First-principles data

compound	symmetry	case	experiment	theory	remark	result
Nb1 Ni1 Os1	P6₃/mmc	-	-	r²SCAN+rVV10	-	bulk modulus B0 291 GPa
zirconium(IV) selenide (ZrSe₂)	P3̄m1	interstitial Co atom	-	the study of a defect (r²SCAN+rVV10, against HSE06's band edges)	-	energy of formation of the defect with the Fermi energy at the gap centre, in the growth limit that favours it -0.07 eV; formation energy of the interstitial with the Fermi level at midgap, referenced to the pure element -0.07 eV
TiIrGe	Pnma	-	-	r²SCAN	-	formation energy -0.78 eV atom⁻¹
Ba12 O5 Si3	Ia3̄d	-	-	r²SCAN+rVV10	the magnetic order is undecided	magnetic moment 0.04 μ_B/atom
Ge1 Sc1 Si1	Cmcm	-	-	r²SCAN	-	average energy of a set of vacancies 1.66 eV
Al1 N3 Ti4	P6₃/mmc	face: (0 0 1)	-	r²SCAN	-	(001) surface energy (lowest-energy termination) 1.99 J m⁻²; WF of the (001) termination with the lowest surface energy 4.05 eV
Ag1 Cu1 Ge1 Te3	P2₁/m	-	-	r²SCAN+rVV10	-	formation energy -0.01 eV atom⁻¹
Al1 Pt1 Ti1	P6₃/mmc	-	-	r²SCAN	-	V/N 15.3 Å^3/atom
orthorhombic GdTiO₃	-	neutral O vacancy	-	r²SCAN+U	-	vacancy-induced change in total magnetic moment 0.00 μB
Ge5Te4Se	Imm2	-	-	HSE06	-	computed direct gap Eg^dir 0.84 eV; bandgap calculated with spin–orbit coupling (SOC) 0.59 eV
Fe1 Pb2(112)	I4/mcm	-	-	r²SCAN	-	surface energy per unit area 0.52 J m⁻²
Ba3 In1 N1	C2/m	-	-	r²SCAN	-	V/N 36.3 Å^3/atom
As1 Cu1 Ga2 Te2(001)	I4̄m2	-	-	band alignment (HSE06, as a correction to r²SCAN+rVV10)	-	HSE06 driving force for photocatalytic H₂ evolution at pH 7 0.41 eV; HSE06 driving force for water oxidation at pH 7 -0.54 eV; limiting overpotential available for splitting neutral water on the most stable crystal face at the HSE06 level -0.54 eV
As2 Cs1 Rh2	I4/mmm	-	-	r²SCAN	-	magnetic moment 0.00 μ_B/atom
defect chalcopyrite HgAl₂Te₄	-	-	-	HSE06	-	computed direct gap Eg^dir 1.96 eV
cubic strontium magnesium tungstate	-	-	-	r²SCAN	-	formation energy -3.03 eV atom⁻¹
Cd2SnSiP4	I-4	Ti on Cd's site	-	the study of a defect in HSE06 (with r²SCAN's lattice and size correction)	-	donor level below the CBM (HSE06) 1.02 eV; HSE06 energy separation between the deepest defect level and the nearest band edge 0.95 eV
Ta1 Zn3(221)	Pm3̄m	-	-	r²SCAN	-	WF 4.33 eV
moganite (silicon(IV) oxide)	-	-	SiO2 (phase not stated): density 2.65 g/cm³ (crystalline), cohesive energy 6.25 eV per atom (from heats of formation and atomization)	r²SCAN+rVV10	-	ρ_calc 2.74 g/cc; E_hull (compound itself excluded from the hull) -377 meV per atom; atomisation energy per atom 6.56 eV atom⁻¹
BaSi3O4	P-62c	-	-	HSE06	-	computed energy band gap 2.20 eV
Hf15 O32 Ru1(11̄0)	P1	-	-	r²SCAN	may be polar	surface energy per unit area 1.74 J m⁻²
CaMoO3	Pnma	(100) surface, on: anion	-	r²SCAN+U	-	anion-site hydrogen adsorption energy ΔE_ads -0.74 eV
ordered AgIn₀.₅Ga₀.₅S₂	I4̄	-	-	r²SCAN	-	optical dielectric constant calculated with r2SCAN 6.39
TaMo7	Immm	-	-	r²SCAN	-	bulk modulus B0 265 GPa
Cu2 Ge1 Hg1 S2 Te2	C2	-	-	r²SCAN+rVV10	-	computed energy band gap 0.08 eV
Sr2Au6Ga3	R-3c	-	-	r²SCAN	-	bulk modulus B0 89 GPa
Ga1 O3 Si1	P4₃2₁2	-	-	HSE06	-	computed energy band gap 4.39 eV
Bi3 Pb1 S6	Cmc2₁	-	-	r²SCAN+rVV10	-	V/N 25.7 Å^3/atom
Zr6C5H	C2/m	no spin	-	r²SCAN	-	formation energy -0.97 eV atom⁻¹
Al24 B7 N32 Ti1	P1	-	-	r²SCAN	-	bulk modulus B0 205 GPa
Cu1 Ge24 P6 Pd1 Si32	P1	-	-	r²SCAN	the magnetic order is undecided	largest local moment 0.10 μB; magnetization 0.01 T
Al2 C1 Nb4	Fd3̄m	-	-	r²SCAN	-	computed energy band gap 0.00 eV